{"formula": "(101) surface of α-cristobalite SiO2 with 4.9 Q³ silanols per nm²", "case": "reaction O-SiMe(OMe)2* + H2O → O-SiMe(OH)(OMe)* + MeOH (co-reactant's ligand exchange; following O-H* + SiMe(OMe)3 → O-SiMe(OMe)2* + MeOH; the grafted Si is bonded to one O of the surface), 1.63 nm² cell", "xc": "transition-state theory on r2SCAN+rVV10", "remark": "this method missed its lab check on barriers; a higher saddle may lie on the way", "log10 of the rate constant (s⁻¹) for reaction from the adsorbed state at 300 °C": 1.5, "log10 of the rate constant (s⁻¹) for reaction from the adsorbed state at 400 °C": 2.9}
{"formula": "Al2O3 on Al0.25Ga0.75N(0001)", "case": "Al atom (bonded to 4 O at 1.73 to 1.81 Å; 2.2 Å from the defect's centre; 2.6 Å into the amorphous Al2O3 from the interface at the Ga face (0001) of Al0.25Ga0.75N) at an O vacancy (charge +2; 3.0 Å into the amorphous Al2O3 from the interface at the Ga face (0001) of Al0.25Ga0.75N) in a stack", "xc": "HSE06 ΔSCF", "remark": "atoms' shifts narrowly missed their lab check; one small model of the interface; the glass has partly ordered; the frozen core made Al's shifts 12% off in test molecules; includes this model's interface dipole", "Al 2p core-level shift (CLS) from the mean binding energy inside the Al0.25Ga0.75N in the absence of the defect [eV]": 1.77}
{"formula": "clean bixbyite Y2O3(111) surface", "case": "etch step (*Cl)2(*O)2(*OH)3YCl → the surface without it + YCl3(g) (YCl3 leaving; once the site has reacted with 3 HCl), 1.94 nm² cell", "xc": "HSE06-D3(BJ)//r2SCAN+rVV10", "remark": "not checked against measurements; it's only for a move to another site; the saddle may be that of another motion", "activation energy Ea [eV]": 2.29, "activation energy of the reverse reaction starting from the adsorbed products [eV]": 0.64, "ΔE_overall (maximum of later-state minus earlier-state energy, incl. desorption) [eV]": 5.76}
{"formula": "Pca21-phase ZrO2 with magnesium on 3.12% of its cation sites, 1.56% of its O sites vacant to compensate and a further 1.56% vacant without compensation", "case": "stress-free, one quasi-random Zr31MgO62 cell, single domain, axis 1 the long one and 3 along the polarization as counted from fluorite", "xc": "HSE06", "remark": "not checked against measurements", "33 component of the piezoelectric strain tensor d [pm/V]": -1.9, "31 component of the piezoelectric strain tensor d [pm/V]": -3.6, "32 component of the piezoelectric strain tensor d [pm/V]": -2.4, "15 component of the piezoelectric strain tensor d [pm/V]": -3.7, "24 component of the piezoelectric strain tensor d [pm/V]": 8.2, "effective piezoelectric coefficient d33,f of a clamped film along c [pm/V]": -3.56}
{"formula": "the reaction Si3H8* → SiH3SiH2* + SiH3* on Ni/Si-terminated NiSi(111) precovered with 1.9 acac per nm²", "case": "1.54 nm² cell, acac: acetylacetonate", "xc": "harmonic transition-state theory on RPBE//rev-vdW-DF2", "remark": "an adsorbed state may be short-lived; the surface itself rearranges; only an estimate, as no saddle converged; the reactant is unbound in this method, so this means little", "log10 of the forward rate coefficient in s⁻¹ at 200 °C": -5.9, "log10 of the forward rate coefficient in s⁻¹ at 300 °C": -3.1, "log10 of the forward rate coefficient in s⁻¹ at 400 °C": -1.1}
{"formula": "wurtzite GaN with Lu on 33.3% of the cation sites", "case": "(0001) film at +2% biaxial strain, one quasi-random Ga32Lu16N48 cell, single domain", "xc": "PBEsol", "remark": "not checked against measurements", "e33 [C/m2]": 2.32, "e31 [C/m2]": -0.51, "e15 [C/m2]": -0.17, "substrate-clamped piezoelectric coefficient (e31,f) [C/m2]": -1.88}
{"formula": "the reaction Cu(hfac)(cod)* → Cu(cod)* + hfac* on Al-terminated θ-CuAl2(001) precovered with 3.8 C2H5 per nm²", "case": "1.83 nm² cell, cod: 1,5-cyclooctadiene, hfac: hexafluoroacetylacetonate", "xc": "harmonic transition-state theory on optB88-vdW//rev-vdW-DF2", "remark": "the same calculation in rev-vdW-DF2 missed its lab check on clean surfaces' barriers; the layer rearranges into a higher form than its reference, and a lower one may exist; may be too fast, as any rise to the separated fragments isn't counted", "log10 of the reactive sticking coefficient at 300 °C, neglecting site blocking by the layer": 0.0}
{"formula": "SrVO3(001)/Pca2_1-ZrO2(001)/SrVO3(001) heterostructure in short circuit with SrO electrode termination at both interfaces", "case": "8 cation planes thick, cubic perovskite SrVO3 strained to fit the film, abrupt single-domain model, polarization counted from cubic fluorite", "xc": "RPBE on r2SCAN+rVV10 geometries", "remark": "the same calculation in HSE06 missed its lab check; the electrode is strained by up to 6.3%; sensitive to spin", "Φn (P pointing away from the interface) [eV]": 1.25, "electron Schottky barrier height with polarization pointing toward the interface [eV]": 1.85, "EF − EV at the interface that the polarisation points away from [eV]": 2.69, "depth of the valence-band maximum below the electrode Fermi level (P toward the interface) [eV]": 2.09}
{"formula": "an O vacancy holding one H in amorphous In-Hf oxide (In:Hf = 5:1)", "case": "7 sampled sites that can trap electrons, Fermi level at the conduction band minimum", "xc": "HSE06 (relaxed in HSE06)", "remark": "a learned potential made the glass; not checked against measurements", "site fraction with stable q = +1 [%]": 100}
{"formula": "amorphous In-Ga-Zn-O (In:Ga:Zn = 4:1:1)", "case": "O atom (bonded to 4 In; to 3 In without the defect; 3.28 Å from the defect) at an O vacancy (charge 0; the missing O was bonded to 4 In; nearest metals In at 1.8 Å, In at 2.1 Å, In at 2.2 Å, In at 2.8 Å and In at 3.5 Å)", "xc": "LAK on r2SCAN geometries", "remark": "such values missed their lab check; a learned potential made the glass; includes a lasting rearrangement of the glass", "¹⁷O quadrupole coupling C_Q (eQV_zz/h) [MHz]": -2.01}
{"formula": "Ga substituting for Si near the a-SiO2/a-InGaZnO4 interface", "case": "1.3 Å into the amorphous SiO2 from interface 1, at a site bonded to 4 O", "xc": "TASK", "remark": "one site in one model; one charge is only metastable; involves a charge at which the stack's own anions bond to each other; the same calculation in HSE06 missed its lab check", "ε(+1/0) − E_VBM, a-InGaZnO4 [eV]": -0.32, "ε(+1/-1) − E_VBM, a-InGaZnO4 [eV]": -0.24}
{"formula": "h-boron nitride", "case": "interstitial hydrogen atom paired with a carbon substitutional on boron, at the measured lattice, charge 0", "xc": "r2SCAN", "remark": "such values missed their lab check", "initial-state N 1s core-level binding-energy shift relative to the perfect crystal, averaged over 3 atoms 1.7 Å from the defect center [eV]": 0.53, "initial-state ΔBE(N 1s) vs. defect-free crystal (single atom at r = 2.7 Å from defect center) [eV]": 0.08, "initial-state ΔBE(N 1s) vs. defect-free crystal (single atom at r = 3.0 Å from defect center) [eV]": -0.01, "initial-state ΔBE(N 1s) vs. defect-free crystal (single atom at r = 4.2 Å from defect center) [eV]": -0.10}